Simulation summary

Formula, Space group, System, Theory, Result
WPd2, Immm, +3% biaxial strain in the (001) plane, r2SCAN meta-GGA, distance from Pd to its farthest first-shell neighbor 2.835 angstrom; strain component in the direction normal to (001) -1.901 %
V2Pd8NiRu, "C2/m, #12", +1.6% uniaxial strain along [010], r2SCAN meta-GGA, distance from Pd to its farthest first-shell neighbor 2.815 angstrom; average lateral strain -0.542 %